First-principles data

[r2SCAN] monoclinic PdPt8Cu2 [No. 12]: average interband ε₂ between 800 and 2500 nm = 93
[r2SCAN] orthorhombic Co2Ir [No. 63]: average interband ε₂ between 800 and 2500 nm = 45
[r2SCAN] orthorhombic Ti3MoPd2 [No. 65]: average interband ε₂ between 800 and 2500 nm = 38
[r2SCAN] orthorhombic HfNiIrPt [No. 47]: average interband ε₂ between 800 and 2500 nm = 24
[r2SCAN] Sc3Pt2Ga4 [C2/m]: average interband ε₂ between 800 and 2500 nm = 26
[r2SCAN] tetragonal LaCoRuB2 [No. 119]: average interband ε₂ between 800 and 2500 nm = 22
[r2SCAN] tetragonal IrPt3 [No. 129]: average interband ε₂ between 800 and 2500 nm = 79
[r2SCAN] orthorhombic HfTa2Rh5 [No. 55]: average interband ε₂ between 800 and 2500 nm = 41
[r2SCAN] monoclinic Ca4Ga2Ge5 [No. 10]: average interband ε₂ between 800 and 2500 nm = 23
[r2SCAN] rhombohedral Y3Ir8In [No. 160]: average interband ε₂ between 800 and 2500 nm = 56
[r2SCAN] Th3Pt4Al4 [Immm]: average interband ε₂ between 800 and 2500 nm = 36
[r2SCAN] orthorhombic Ca3Au9Zn2 [No. 71]: average interband ε₂ between 800 and 2500 nm = 36